DFT results

## Zr₄Cu₃P₈ (space group P4̄m2, no. 115)
DFT (r2SCAN) results
bulk elastic modulus: 137 GPa

## Sr8CuZn2 (space group P-1)
DFT (r2SCAN) results
magnetic moment per atom: 0.03 μB/atom